First-principles data

Compound & Space group & System & Method & Remark & Result \\
\hline
bare a-InGaZnO$_4$ surface & - & Cl atom (bonded to Zr, and to In of the surface) of intact adsorbed ZrCl4, areal coverage of 0.86 per square nanometer & r2SCAN on r2SCAN+rVV10 geometries & one small patch, and a learned potential made the glass & net Bader charge of the chlorine atom in the ground state -0.65 e; q$_{Bader}$(Cl) with the core hole (hole charge included) 0.03 e; increase in the adsorbate's Bader electron population with the core hole (an overestimate of the charge transfer) 0.22 \\
Si(100)-(2×1) with every dimer capped by one NH$_2$ and one H, the NH$_2$ groups aligned on one side of the row & - & Cl atom (bonded to B; one of 3 alike) of intact adsorbed BCl3, areal coverage of 0.85 per square nanometer & r2SCAN on r2SCAN+rVV10 geometries & - & net Bader charge of the chlorine atom in the ground state -0.73 e; q$_{Bader}$(Cl) with the core hole (hole charge included) 0.00 e; increase in the adsorbate's Bader electron population with the core hole (an overestimate of the charge transfer) 0.15; peak-to-peak variation of the initial-state chlorine 2p3/2 shift among like atoms 0.23 eV \\
OH-terminated m-HfO$_2$(-111) (terminal OH: 2.3 nm⁻², bridging OH: 2.3 nm⁻²) & - & Cl atom (in C3H7Cl2Si; bonded to Si; accepting an H bond from O) of reacted Si(nPr)Cl3 (split into C3H7Cl2Si (on Hf and O) and Cl (on Hf)), areal coverage of 0.76 per square nanometer & r2SCAN on r2SCAN+rVV10 geometries & other products may be lower & net Bader charge of the chlorine atom in the ground state -0.76 e; q$_{Bader}$(Cl) with the core hole (hole charge included) 0.01 e; increase in the adsorbate's Bader electron population with the core hole (an overestimate of the charge transfer) 0.14 \\
α-cristobalite SiO$_2$(101) slab with a surface F density of 4.9 atoms/nm² & - & Cl atom (bonded to Al) of intact adsorbed AlMe2Cl, areal coverage of 0.61 per square nanometer & r2SCAN on r2SCAN+rVV10 geometries & - & net Bader charge of the chlorine atom in the ground state -0.82 e; q$_{Bader}$(Cl) with the core hole (hole charge included) 0.01 e; increase in the adsorbate's Bader electron population with the core hole (an overestimate of the charge transfer) 0.06 \\
bare Ru(0001) & - & Cl atom (bonded to Ta, and to Ru of the surface; one of 2 alike) of intact adsorbed TaCl5, coverage 0.99 per nm² & r2SCAN on r2SCAN+rVV10 geometries & - & net Bader charge of the chlorine atom in the ground state -0.52 e; q$_{Bader}$(Cl) with the core hole (hole charge included) -0.02 e; increase in the adsorbate's Bader electron population with the core hole (an overestimate of the charge transfer) 0.71 \\
Ir(111) (clean surface) & - & Cl atom (bonded to Hf) of intact adsorbed HfCl4, areal coverage of 0.98 per square nanometer & r2SCAN on r2SCAN+rVV10 geometries & a charge-transfer final state, so the main line may lie higher & q$_{Bader}$(Cl) with the core hole (hole charge included) 0.05 e; increase in the adsorbate's Bader electron population with the core hole (an overestimate of the charge transfer) 0.63 \\
Mo(110) (clean surface) & - & Cl atom (bonded to 3 Mo of the surface; one of 3 alike) of reacted InCl3 (split into In (on Mo) and 3 × Cl (on Mo)), areal coverage of 0.89 per square nanometer & r2SCAN on r2SCAN+rVV10 geometries & other products may be lower & net Bader charge of the chlorine atom in the ground state -0.64 e; q$_{Bader}$(Cl) with the core hole (hole charge included) -0.11 e; increase in the adsorbate's Bader electron population with the core hole (an overestimate of the charge transfer) 0.54; peak-to-peak variation of the initial-state chlorine 2p3/2 shift among like atoms 0.08 eV \\
clean (110) surface of RuAl & - & Cl atom (in Cl3MoO; bonded to Mo, and to Al and Ru of the surface) of reacted MoOCl4 (split into Cl3MoO (on Al and Ru) and Cl (on Al and Ru)), areal coverage of 1.00 per square nanometer & r2SCAN on r2SCAN+rVV10 geometries & other products may be lower & net Bader charge of the chlorine atom in the ground state -0.67 e; q$_{Bader}$(Cl) with the core hole (hole charge included) -0.11 e; increase in the adsorbate's Bader electron population with the core hole (an overestimate of the charge transfer) 0.57 \\
copper & Fm-3m & Cl–vacancy complex, Cl coordinated by 12 Cu & DFT (r2SCAN) & - & Cl Bader charge -0.60 e; Cl Bader volume 15.4 Å^3 \\
β-Si3N4(0001) with 6.0 NH2 and 6.0 NH per nm² & - & Cl atom (bonded to Zr; accepting an H bond from N; one of 3 alike) of intact adsorbed ZrCl4, coverage 0.67 per nm² & r2SCAN on r2SCAN+rVV10 geometries & - & net Bader charge of the chlorine atom in the ground state -0.64 e; q$_{Bader}$(Cl) with the core hole (hole charge included) 0.06 e; increase in the adsorbate's Bader electron population with the core hole (an overestimate of the charge transfer) 0.11; peak-to-peak variation of the initial-state chlorine 2p3/2 shift among like atoms 0.13 eV \\
clean α-Al$_2$O$_3$(0001) slab & - & Cl atom (bonded to Ta; Cl-Ta 2.44 Å) of intact adsorbed TaCl5, areal coverage of 0.73 per square nanometer & r2SCAN on r2SCAN+rVV10 geometries & - & net Bader charge of the chlorine atom in the ground state -0.54 e; q$_{Bader}$(Cl) with the core hole (hole charge included) 0.08 e; increase in the adsorbate's Bader electron population with the core hole (an overestimate of the charge transfer) 0.27 \\
Rh(111) (clean surface) & - & Cl atom (in Cl5W; bonded to W, and to 2 Rh of the surface) of reacted WCl6 (split into Cl5W (on Rh) and Cl (on Rh)), areal coverage of 1.01 per square nanometer & r2SCAN on r2SCAN+rVV10 geometries & other products may be lower & net Bader charge of the chlorine atom in the ground state -0.46 e; q$_{Bader}$(Cl) with the core hole (hole charge included) -0.03 e; increase in the adsorbate's Bader electron population with the core hole (an overestimate of the charge transfer) 0.73 \\
Co(0001) (clean surface) & - & Cl atom (in BCl; bonded to B) of reacted BCl3 (split into BCl (on Co) and 2 × Cl (on Co)), areal coverage of 1.19 per square nanometer & r2SCAN on r2SCAN+rVV10 geometries & other products may be lower & net Bader charge of the chlorine atom in the ground state -0.70 e; q$_{Bader}$(Cl) with the core hole (hole charge included) -0.07 e; increase in the adsorbate's Bader electron population with the core hole (an overestimate of the charge transfer) 0.83 \\
pristine CoSi$_2$(111) terminated by a complete Si–Co–Si triple layer & - & Cl atom (bonded to Mo) of intact adsorbed MoO2Cl2, areal coverage of 0.91 per square nanometer & r2SCAN on r2SCAN+rVV10 geometries & partly dissociated, with a bond stretched by over 18% & net Bader charge of the chlorine atom in the ground state -0.53 e; q$_{Bader}$(Cl) with the core hole (hole charge included) 0.04 e; increase in the adsorbate's Bader electron population with the core hole (an overestimate of the charge transfer) 0.74 \\